GeWO4 in Pnna, (010) surface plane by r²SCAN => ionization energy 6.22 eV
Rb3CaY3Te7 in R3m, (11-20) surface by r2SCAN+rVV10 => ionization energy 4.26 eV
BaCd2(AsO4)2 in R-3, (0001) surface plane by r²SCAN => ionization energy 5.84 eV
lanthanum copper indium oxide (La3Cu2InO9) in P-3c1, (10-14) surface plane by r2SCAN+U => ionization energy 5.87 eV
Ga3VO7 in C2, (10-1) surface by r²SCAN => ionization energy 8.23 eV
K3Tc2O4F3 in I4/mmm, (001) surface plane by r²SCAN => ionization energy 1.55 eV
barium rhenium oxide (BaReO3) in Pm-3m, (310) surface plane by r²SCAN => ionization energy 3.39 eV
calcium rhodium oxide (Ca2RhO5) in Pna2_1, (010) surface plane by r²SCAN => ionization energy 4.85 eV
barium germanide (Ba2Ge) in Pnma, (001) surface plane by r²SCAN => ionization energy 1.99 eV
cesium strontium cadmium iodide (Cs2SrCdI6) in P2_1/c, (100) surface plane by r2SCAN+rVV10 => ionization energy 6.07 eV
V2SiO4 in Fd-3m, (100) surface plane by r2SCAN+U => ionization energy 4.49 eV
Rb2PbSn intermetallic in C2/c, (100) surface plane by r2SCAN+rVV10 => ionization energy 2.46 eV
LiBaAs in P-6m2, (11-22) surface by r²SCAN => ionization energy 3.48 eV
SbO(PO4) in C2/c, (110) surface plane by r2SCAN+rVV10 => ionization energy 9.34 eV
magnesium vanadium oxide (Mg2VO3) in Ibam, (001) surface plane by r2SCAN+U => ionization energy 2.13 eV
BaCrS3 in Immm, (101) surface by r²SCAN => ionization energy 4.62 eV
Zn2SiO4 in Imma, (011) surface plane by r²SCAN => ionization energy 6.72 eV
Sr2Mn2OSe2F2 in I4/mmm, (105) surface plane by r²SCAN => ionization energy 3.23 eV
Y3BO3N2 in Pmmm, (011) surface plane by r²SCAN => ionization energy 5.07 eV
sulvanite-type Cu3TaSe4 in P-43m, (100) surface plane by r2SCAN+rVV10 => ionization energy 4.71 eV
lithium mercury oxide (Li2HgO2) in R-3m, (10-11) surface plane by r²SCAN => ionization energy 5.14 eV
pretulite (ScPO4), (100) surface plane by r²SCAN => ionization energy 7.93 eV
BNO4 in P2_1, (001) surface plane by r2SCAN+rVV10 => ionization energy 8.65 eV
NaFe4In2SbO12 in P21/c, (010) surface by r2SCAN+U => ionization energy 5.84 eV